Ta (tantalum metal), (110) thin film, about 14 Å thick, with W for the outermost Ta by DFT-LDA → work function 4.97 eV
sudburyite (palladium antimonide), (10-10) face, 10.7 Å film by DFT (PBE) → work function 4.55 eV
SnSi2CGe2 (space group Imm2), (100) face, 5.4 Å film by optB88-vdW → work function 4.75 eV
1T-chromium ditelluride, atomically thin sheet, 3 layers by DFT (PBEsol) → work function 5.23 eV
MnP-type nickel germanide, (001) face, 11.5 Å film by BLYP → work function 3.94 eV
Fe2B (diiron boride) (space group I4/mcm), (101) face, 6.4 Å film by r2SCAN meta-GGA → work function 4.17 eV [experiment: Fe2B (I4/mcm): work function = 3.3 eV]
GeSSe (space group P3m1), sheet, 2 layers by PBE+D3 (remark: doubtful) → work function 5.52 eV
HfNi2Si2 (space group I4/mmm), (100) surface, 3.8 Å film by DFT (PBEsol) → work function 4.34 eV
AcH2 (actinium dihydride) (space group Fm-3m), (111) face, 16.9 Å film by r2SCAN+rVV10 → work function 2.32 eV
TaTe4 (tantalum tetratelluride) (space group P4/mcc), (100) face, 13.2 Å film by DFT (PBEsol) → work function 4.70 eV
ordered Hf0.5Zr0.5N (space group P-6m2), (11-20) face, 4.8 Å film by WC → work function 3.14 eV
ordered Zr0.5Ti0.5Ge (space group P-6m2), (11-20) face, 4.0 Å film by DFT (PBEsol) → work function 4.16 eV